First-principles data

compound  space group  system  functional  remark  result
AlP (F-43m) with Te on 3.12% of the P sites (7.6×10²⁰ cm⁻³)  -  periodic array of neutral dopants, at the undoped r2SCAN lattice, no spin-orbit coupling  TASK on r2SCAN geometries  the same calculation in HSE06 missed its lab check  computed doped-minus-undoped band gap difference using the host-like band edges -0.053 eV
NbAl$_{3}$  I4/mmm  vanadium diffusing by the vacancy mechanism, substitutional on the Al site, paired with V_Al  optB86b-vdW on r2SCAN geometries  not checked against measurements; an upper bound; activation energies built on it missed their lab check  E$_{m}$ in the (001) plane 1.19 eV; upper bound on the migration barrier for three-dimensional diffusion 1.44 eV; highest saddle-point energy for solute jumps, relative to the most stable solute–vacancy pair 0.94 eV
amorphous In-Ga-Zn-O (In:Ga:Zn = 5:1:6)  -  Ga atom (bonded to 4 O; 2.68 Å from the defect) at interstitial H (charge -1; as a hydroxyl; nearest metals In at 2.6 Å, In at 2.6 Å, In at 2.6 Å, Ga at 2.7 Å and Zn at 2.9 Å)  r2SCAN  such values missed their lab check; a learned potential made the glass; it may ionize in a larger cell; metals trap two of the electrons, and in HSE06 such forms are almost never as stable as charge +1; includes a lasting rearrangement of the glass  C_Q(⁷¹Ga) 20.3 MHz; quadrupole asymmetry parameter η 0.74
α-cristobalite SiO2(101) with 4.9 single silanols per nm²  -  band of the C-H stretch of CH2 bonded to C and N (the higher in wavenumber of 2 such; 7 modes per cell) at the reacting site after the step O-H* + Hf(NEt2)4 → O-Hf(NEt2)3* + HNEt2, 1.6 nm² cell  r2SCAN+rVV10  not checked against measurements; the product may have lower forms  per-cell infrared absorption intensity for light polarized normal to the surface 12 km/mol
protolytic ligand substitution of Ga(CH$_{3}$)$_{3}$(g) with (CH$_{3}$)$_{3}$CNH$_{2}$(g) that produces Ga((CH$_{3}$)$_{3}$CNH)(CH$_{3}$)$_{2}$(g) and releases CH$_{4}$(g)  -  -  PBE0-D3(BJ)//ωB97X-D3(BJ)  the same calculation in ωB97M-V missed its lab check on activation energies  activation enthalpy at 298 K relative to the separated reactants on the singlet surface 49.3 kJ mol⁻¹
Al(CH$_{3}$)$_{2}$ClF on the Al/Ru-terminated (110) surface of RuAl  -  -  RPBE//rev-vdW-DF2  the same calculation in rev-vdW-DF2 missed its lab check; an adsorbate has partly split  formation energy w.r.t. Al(s) + CH$_{4}$(g) + HCl(g) + HF(g) + H$_{2}$(g) -1.17 eV
the reaction CH3CHCH2* → CH2CHCH2* + H* on Al/Co-terminated CoAl(110) precovered with 6.6 AlCl per nm²  -  0.91 nm² cell  rev-vdW-DF2  this method missed its lab check on clean surfaces' barriers; an adsorbed state may be short-lived; the layer rearranges into a higher form than its reference, and a lower one may exist  E$_{TS}$ − E(separately adsorbed products) 0.94 eV
Zn(C$_{2}$H$_{5}$)$_{2}$* dissociation into Zn(C$_{2}$H$_{5}$)* and C$_{2}$H$_{5}$* on F-precovered Ru(0001) (11.8 F/nm²)  -  lateral cell area: 1.02 nm²  RPBE//rev-vdW-DF2  only an estimate, as no saddle converged; a reactant or product has no intact minimum  transition-state energy relative to the gas-phase reactant -0.66 eV
clean amorphous InGaZnO$_{4}$ after addition of HCl at 6.0 nm⁻²  -  recoil ejection of GaCl from the surface, kick along the outward normal to the group GaCl as a whole with ligands that it shared with its neighbours, which has 4 Ga-O and 1 Cl-Zn bonds to the surface and whose Ga lies 3.52 Å below the highest atom, 1.16 nm² cell at 0 K  RPBE on r2SCAN geometries  not checked against measurements; a learned potential made the glass  energy required to fully detach neutral GaCl without re-optimisation of either fragment 7.40 eV
amorphous In-Ga-Zn-O (In:Ga:Zn = 1:2:1)  -  Ga atom (bonded to 4 O; to 5 O without the defect; 3.48 Å from the defect) at interstitial H (charge -1; as H on metal; nearest metals Ga at 1.5 Å, Zn at 2.3 Å, Ga at 3.1 Å, Ga at 3.2 Å and Ga at 3.2 Å)  HSE06 on r2SCAN geometries  such values missed their lab check; a learned potential made the glass; usually not the lowest form at this charge  C_Q(⁷¹Ga) 25.6 MHz
reaction Ni(CH2CHCH2)(Cp)* → Ni(CH2CHCH)(Cp)* + H* on Si-terminated NiSi2(111) precovered with 15.6 Ni per nm²  -  lateral cell area: 1.15 nm²  harmonic transition-state theory on RPBE//rev-vdW-DF2  may be too fast, as any rise to the separated fragments isn't counted  log10 of the forward rate coefficient in s⁻¹ at 200 °C 1.8; log10 of the forward rate coefficient in s⁻¹ at 300 °C 3.7; log10 of the forward rate coefficient in s⁻¹ at 400 °C 5.1; log10 of the reaction probability per incident gas molecule at 300 °C -11.3
bare Rh(111)  -  C atom (in a molecule with no bond to the surface; bonded to 2 H, C and Ga; one of 3 alike) of intact adsorbed GaEt3, coverage 1.01 per nm²  r2SCAN on r2SCAN+rVV10 geometries  at best metastable, as a reacted form is lower  ground-state Bader charge of C -0.44 e; spread of the C 1s initial-state shifts across like atoms (highest minus lowest) 0.19 eV
the second intermediate in the aqueous cleavage of the Si-N bond of Si(NH2)3-NH2 (a cluster model of silicon nitride) by OH⁻  -  4 further explicit waters, etchant at 1 mol/L, associative path; at this point: adduct  B3LYP-D4/C-PCM  -  silicon–nitrogen separation along the bond to the leaving group 2.055 Å; silicon–oxygen distance in the new bond 1.753 Å; angle between the newly bound group and the leaving group at the reaction center 177 °
Hf$_{0.5}$Zr$_{0.5}$O$_{2}$, tetragonal, S.G. P42/nmc, cation sites 6.25% Y and 6.25% P  -  fully relaxed, single Hf$_{14}$Zr$_{14}$Y$_{2}$P$_{2}$O$_{64}$ SQS  LDA  not checked against measurements; the tetragonal cell is distorted, and is tetragonal only on average  average high-frequency dielectric constant ε$_{∞}$ 5.13
O_i near the o-Hf$_{0.5}$Zr$_{0.5}$O$_{2}$(100)/a-SiO$_{2}$ interface  -  on the a-SiO$_{2}$ side, 1.0 Å from interface 2, bonds: 1 O at charge +2, 1 Hf and 1 Si at charge -2  HISS  one site in one model; a metastable level in HSE06; includes a wider rearrangement of the stack; the same calculation in HSE06 missed its lab check  E$_{t}$ − E$_{V}$ (+1/0, o-Hf$_{0.5}$Zr$_{0.5}$O$_{2}$) 3.43 eV
the reaction Nb(CH3)3Cl2* → Nb(CH3)2Cl2* + CH3* on Si-terminated NbSi2(10-12) precovered with 13.7 Si per nm²  -  1.53 nm² cell  rev-vdW-DF2  this method missed its lab check on clean surfaces' barriers; an adsorbed state may be short-lived; a ligand has nearly left the adsorbed molecule; the layer has a lower arrangement that the search missed; the barrier may be too high, as the path starts above the reactants' lowest state  activation energy from the adsorbed reactant 0.67 eV
gaseous Mg(OH)(OiPr)  -  name: hydroxo(isopropoxo)magnesium  G0W0@ωB97X-D3(BJ)//ωB97X-D3(BJ)  not checked against measurements  binding energy of occupied level 8, counted from the highest, with levels of like energy grouped 16.0 eV; binding energy of occupied level 9, counted from the highest, with levels of like energy grouped 16.1 eV; binding energy of occupied level 10, counted from the highest, with levels of like energy grouped 18.9 eV; binding energy of occupied level 11, counted from the highest, with levels of like energy grouped 22.2 eV; binding energy of occupied level 12, counted from the highest, with levels of like energy grouped 24.0 eV; binding energy of occupied level 13, counted from the highest, with levels of like energy grouped 29.4 eV
monoclinic HfO$_{2}$  P2$_{1}$/c  C-Sn pair (C$_{\mathrm{O}}$–Sn$_{\mathrm{Hf}}$), O site in a shell of 3 Hf, mean radius 2.08 Å, charge states +1 and 0 with net moments of 1 μB and 2 μB respectively  DD-r2SCAN  one charge is never the lowest (negative U); the spin is unsure; from an extrapolated curve; such values missed their lab check  reorganization energy in charge state 0, from the optimized geometry of charge state +1 4.58 eV
TiO$_{2}$ in the rutile structure with La on 2 of the Ti sites and Li on 2 of the interstitial sites in 8 formula units  -  lowest-energy arrangement identified, unstressed, P1, a ≤ b in the ideal rutile setting, single-domain constant-strain response at 0 K  r2SCAN+rVV10 with PBEsol's Born charges and ε∞  this method missed its lab check; the rutile cell is partly reconstructed; another form of the cell is lower in this method; undoped rutile TiO2 comes out much too soft  ε$_{r}$ along a between E = −1 and +1 MV/cm 23.2; induced polarization along the a axis at 1 MV/cm for the stiffer field polarity 1.96 μC/cm²; ESD at 1 MV/cm along a (stiffer bias polarity) 0.98 J/cm³; a-axis polarisation induced by a field of 1 MV/cm in the more polarisable sense 1.97 μC/cm²; energy storage density (ESD) at 1 MV/cm in the softer of the ±a directions 0.98 J/cm³
α-AlF3(01-12) at its sixfold site  -  top Al atom (originally bonded to 6 F) carrying 1 acnac (the surface has 1 F fewer; acnac = 4-iminopent-2-en-2-olate), 1.92 nm² cell  r2SCAN+rVV10  -  Bader charge on Al 2.66 e; total Bader charge of the ligands -0.78 e; outward shift of the Al atom -0.06 Å; minimum Al-surface bond length 1.79 Å; number of bonds anchoring the aluminum atom to the surface that remain 5
MoB-type WB  -  J ∥ [010] on (101), single crystal, Fuchs-Sondheimer-type diffuse surfaces with p = 0  r2SCAN + a Boltzmann size-effect model  not checked against measurements; its bulk resistivity comes from a calculation that missed its lab check  electrical resistivity as a 5 nm thin film at 295 K 24.3 μΩ·cm; electrical resistivity as a 10 nm thin film at 295 K 18.8 μΩ·cm; electrical resistivity as a 20 nm thin film at 295 K 15.8 μΩ·cm
BaZrO$_{3}$ perovskite (1 Al replacing Zr, 1 H interstitial, 8-f.u. cell)  -  most stable configuration found, fully relaxed, P1 symmetry, pseudocubic a ≤ b ≤ c, clamped single-domain values at 0 K  LDA  not checked against measurements; functionals disagree on whether it's polar; the cell is polar, so this may be a frozen ferroelectric's response  dielectric constant along c between fields of ±1 MV/cm 46.7; change in c-axis polarization on applying 1 MV/cm along c with the stiffer polarity 3.92 μC/cm²; electrostatic energy density stored under a c-axis field of 1 MV/cm in the stiffer sense 1.94 J/cm³; induced polarization at 1 MV/cm in the softer direction along the c axis 4.17 μC/cm²; capacitive energy density at a c-axis field of 1 MV/cm (dielectrically softer polarity) 2.12 J/cm³
HfZrO$_{4}$  P2$_{1}$  Cd on the Zr site (Cd$_{\mathrm{Zr}}$), chemically ordered alloy  r2SCAN with HSE06 band edges  a further charge may be stable  highest stable charge state 0.00 e; minimum stable charge state -2 e
H-terminated Si(110) (one H per surface Si atom)  -  band of the bend of SiH bonded to three Si (24 modes per cell), A$_{cell}$ = 1.3 nm²  rev-vdW-DF2  not checked against measurements  per-cell infrared absorption intensity for light polarized normal to the surface 16 km/mol